Calculated properties

C13H13NOS (#4) | r²SCAN+rVV10 | effective hole mass parallel to b: 2.2 m0 | hole mass 11° off [101]: 4.2 m0 | effective mass of holes at 24° to the a-axis: 6.9 m0